First-principles data

We ran DFT (r2SCAN) on Cu on Co's site in CoSi2 (Fm-3m) (remark: not checked against measurements) and found that its ΔE<sub>f</sub> relative to the most stable Cu site (Co-rich limit set by E<sub>f</sub> = 0 for a native defect) is 0.00 eV, its ΔE<sub>f</sub> relative to the most stable Cu site (Si-rich limit set by E<sub>f</sub> = 0 for a native defect) is 0.00 eV and its formation energy above that of the most favorable Cu site, for chemical potentials at the middle of their allowed range is 0.00 eV.
When a copper-on-silicon substitution (Cu<sub>Si</sub>) in RuSi (Pm-3m) is calculated with DFT (PBEsol) (remark: not checked against measurements), the ΔE<sub>f</sub> relative to the most stable Cu site (Ru-rich limit set by E<sub>f</sub> = 0 for a native defect) is 0.00 eV, the ΔE<sub>f</sub> relative to the most stable Cu site (Si-rich limit set by E<sub>f</sub> = 0 for a native defect) is 1.21 eV and the formation energy above that of the most favorable Cu site, for chemical potentials at the middle of their allowed range is 0.00 eV.
We ran DFT (PBEsol) on a copper-on-silicon substitution (Cu<sub>Si</sub>) in VSi<sub>2</sub> (P6<sub>2</sub>22) (remark: not checked against measurements) and found that its ΔE<sub>f</sub> relative to the most stable Cu site (V-rich limit set by E<sub>f</sub> = 0 for a native defect) is 0.00 eV, its ΔE<sub>f</sub> relative to the most stable Cu site (Si-rich limit set by E<sub>f</sub> = 0 for a native defect) is 2.53 eV and its formation energy above that of the most favorable Cu site, for chemical potentials at the middle of their allowed range is 0.00 eV.